According to DFT-PBEsol, Sn₂Ir(311) (Fm-3m) (5.7 Å thick film) has a vacuum work function of 4.5 eV.
At the HSE12s level, Ga₂CoRu(110) (Fm-3m) (6.2 Å thick film) (remark: doubtful) shows a magnetic moment of 0.4 μ_B/atom.
According to DFT-r2SCAN, the (010) surface of Hg5SeTe4 (Cm) (4.6 Å film) has an IP of 5.3 eV.
At the DFT-PBEsol level, V_Al× (8-fold site) in Al₃Cu₂Ir₂Ru₃ (P-1) (30-site supercell) shows a DOS within ~0.4 eV of E_F of 0.989 states/eV per atom.
According to DFT-HSE06, a (110)-oriented slab of GaGe₂Bi (≈8-Å-thick layer) (remark: doubtful: this k-mesh is coarse for a metal) has a vacuum work function of 4.3 eV.
According to DFT-HSE06, Ru₅Cr (Cm) has a DOS within ~0.4 eV of E_F of 0.701 states/eV per atom.
At the DFT-PBEsol level, the (11-20) surface of HfZr2NbN4 (R3m) (7.9 Å film) shows a vacuum work function of 3.3 eV.
At the DFT-r2SCAN level, Al₂Ga₂AsSb₃(010) (Cm) (8.5 Å thick film) shows an IP of 5.0 eV.
At the DFT-HSE06 level, ZnCd4Se5 (I-4) shows a calculated band gap of 1.6 eV.
According to sX-LDA, ordered Cd₀.₅Hg₀.₅S(100) (Pna2₁) (10.8 Å thick film) has a calculated minimum direct energy gap of 1.594 eV.
At the DFT (LDA) level, Cu₂RhBa(11-20) (R3m) (6.4 Å thick film) (remark: doubtful: it includes the strain energy of another functional's geometry) shows a surface energy σ of 1.4 J m-2.
At the DFT-r2SCAN level, the (10-10) surface of ScRuIn (P-62m) (17.5 Å film) shows a vacuum work function of 4.2 eV.
At the WC level, ZnPt₂Fe(110) (P4/mmm) (9.8 Å thick film) shows a DOS within ~0.2 eV of E_F of 0.682 states/eV per atom, a degree of spin polarisation around E_F of -45.86 % and a largest on-site spin moment of 3.006 μ_B.
At the DFT-PBEsol level, Pb_Si in β1-Ni₃Si (1-in-8 replacement) shows a DOS within ~0.4 eV of E_F of 0.663 states/eV per atom.
According to vdW-DF, Ga₂AlIn₂P₃S₃ (Pmm2) has an E_form of -0.6 eV/atom.
According to v2-sregTM, Al₂Au₂Zr(100) (P4/nmm) (8.1 Å thick film) has a vacuum work function of 4.6 eV.
At the r2SCAN+SOC level, Ta3Ga2N (P4132) (remark: doubtful: the average over energy may be far from the value at the Fermi level itself, and can even change the other way) shows a DOS within ~0.4 eV of E_F of 0.378 states/eV per atom.
According to MACE-MPA-0 (machine-learned potential), Ti_Sn× in SnCuTi₂ (P4/mmm) (pure-element reservoirs, 32-atom supercell) has a defect formation enthalpy ΔH_f of 1.2 eV.
At the DFT-PBEsol level, Ni₃Pd₂Co₃ (P3m1) shows a DOS within ~0.4 eV of E_F of 1.193 states/eV per atom, a degree of spin polarisation around E_F of -68.05 % and a largest on-site spin moment of 1.830 μ_B.
At the DFT-HSE06 level, an isolated sheet of ReZrSe₄ (C2/m) (1-layer) (remark: doubtful: it includes the strain energy of another functional's geometry) shows an E_form of -0.8 eV/atom.
At the mBEEF level, RhCs₄O₄ (C2/m) (remark: doubtful: it includes the strain energy of another functional's geometry) shows an E_form of -1.3 eV/atom.
At the DFT-PBEsol level, Ga2In2B2AsSb5 (Pmm2) shows an E_form of 0.1 eV/atom.
At the DFT-HSE06 level, the (10-10) surface of YbCd2 (P63/mmc) (15.4 Å film) (remark: doubtful: it includes the strain energy of another functional's geometry) shows a surface energy σ of 0.7 J m-2.
At the SevenNet-l3i5+D3(BJ) (machine-learned potential) level, Ga_Al× (site 3 of 3) in Al₃Ga₃InN₇ (R3m) (pure-element reservoirs, 42-atom supercell) shows a defect formation enthalpy ΔH_f of 1.7 eV.
At the Stillinger-Weber (force field) level, Cd2Zn6SeSTe6 (Cm) shows an incompressibility of 54 GPa.
At the AM05 level, V_Te× (next to 2 Hf and 1 Ti) in a sheet of TiZrHf₂Te₈ (36-site supercell) shows a DOS within ~0.4 eV of E_F of 0.425 states/eV per atom.
According to DFT-PBEsol, V_Si× (site 6 of 7) in ordered Ge₀.₀₆₂₅Si₀.₉₃₇₅ (R3) (32-site supercell) (remark: doubtful: the cell isn't fully relaxed) has a DOS within ~0.4 eV of E_F of 0.191 states/eV per atom.
According to DFT-HSE06, Sb substituting for V in α-V2O5 (Pmmn) (1 in 8) has a calculated largest spacing between adjacent energy levels near the Fermi level of 2.792 eV and a calculated HOMO-LUMO energy gap ΔE_HL of 2.792 eV. Measurements on undoped V2O5 (Pmmn) find a band gap of 2.2 eV.
According to DFT-r2SCAN, Bi_Pt in Cu3Au-type InPt₃ (with 16.7% bismuth) has an avg. dopant–NN distance (12 neighbors) of 2.960 angstrom and a ΔV_atom/V_atom of 10.41 %.
At the rev-vdW-DF2 level, W4Sn2TeS7Se4 (P1) shows a density of 7.030 g/cm^3, an average nearest-neighbor distance of 2.482 angstrom, a unit-cell parameter a of 6.634 angstrom, a cell parameter along the b axis of 7.272 angstrom, a length of lattice vector c of 9.556 angstrom and an average distance between S and its 3 nearest neighbours of 2.538 angstrom.
At the DFT-HSE06 level, Sn_Al in AlMn₄Ge (Pmc2₁) (1-in-4 replacement) (remark: doubtful: it relaxed to a cell whose proportions differ from the given one's by over 8%) shows a DOS within ~0.4 eV of E_F of 0.331 states/eV per atom, a degree of spin polarisation around E_F of -22.52 %, a total spin moment per cell of 63.83 μ_B and a largest on-site spin moment of 4.212 μ_B.
According to DFT-HSE06, Sn₃La₆O₂(101) (I4/mmm) (14.3 Å thick film) has a DOS within ~0.2 eV of E_F of 0.523 states/eV per atom.